* ZrHfC (Imma), (101) facet: DFT (r2SCAN) surface energy 2.37 J m⁻²
* NdPtSi (I41md), (110) surface: DFT (r2SCAN) surface energy 1.30 J m⁻²